Calculated properties

Compound, Space group, System, Method, Remark, ¹¹⁵In isotropic hyperfine constant [MHz], Anisotropic ¹¹⁵In hyperfine interaction constant b (A∥ = a + 2b) [MHz]
InP, -, "hydrogen interstitial next to an indium vacancy, charge -1, spin 1/2, about Cs symmetry, nucleus: In with 4 P at 2.55 to 2.57 Å, 2.56 Å from the atom with the most spin", DD-PBE0 on HSE06 geometries, the isotropic part lacks core polarization, -91.3, -1.52
bixbyite In₂O₃, Ia3̄, "zinc dopant on an indium site next to a titanium dopant on an indium site, charge +1, spin 1/2, on the In site with 6 O at a mean 2.19 Å and the In site with 6 O at a mean 2.19 Å, about C1 symmetry, nucleus: In with 6 O at 2.12 to 2.26 Å, 2.26 Å from the atom with the most spin", r²SCAN on HSE06 geometries, "a lower, rearranged state exists; the isotropic part lacks core polarization", -55.8, -2.26
GaN, -, "indium dopant on a gallium site next to an iron dopant on a gallium site, charge 0, spin 5/2, about Cs symmetry, nucleus: In with 4 N at 2.10 to 2.11 Å, part of the defect, 3.21 Å from the atom with the most spin", HSE06, the isotropic part lacks core polarization, 6.72, 1.53
Si, -, "sulfur on a lattice site next to indium on a lattice site, charge 0, spin 1/2, about C3v symmetry, nucleus: In with 3 Si at 2.52 Å and 1 S at 2.69 Å, part of the defect, 3.99 Å from the atom with the most spin", HSE06, probably depends on the cell's size; the isotropic part lacks core polarization, 14.1, 5.62